Simulation summary

At the MACE-MPA-0 (machine-learned potential) level, the (001) CoCu surface [P2/m] (18.2 Å film) shows a surface energy of 1.60 J/m2.
At the DFT (LDA) level, a nanosheet of InS (indium monosulfide) [C2/m] (2 layers) shows an electron affinity of 4.18 eV.
At the DFT-r2SCAN level, the N_O defect (site 2 of 2) in Ni₃TeO₆ (nickel orthotellurate) [R3] (1 in 24) (remark: not the ground state) shows a net spin moment of the cell of 23 μB and a largest spin moment on one atom of 1.646 μB.
According to DFT-r2SCAN, a (0001) slab of K₃P (potassium phosphide) [P6₃/mmc] (15.2 Å film) has a computed band gap of 0.51 eV.
At the DFT-PBEsol level, PtCrSb2 [P-3m1] shows a bulk modulus of 102 GPa.
At the MACE-MPA-0 (machine-learned potential) level, normal spinel magnesium orthostannate [Fd3̄m] shows a volume of 11.6 Å³/atom.
According to DFT-HSE06, the (100) GeSc₂S₄ surface [I4̄m2] (5.2 Å film) has a computed smallest direct gap of 2.638 eV.
At the HSE06@PBE level, a nanosheet of WMoS₂Se₂ [Cm] (1 layer) (remark: doubtful) shows an ionization energy of 5.46 eV.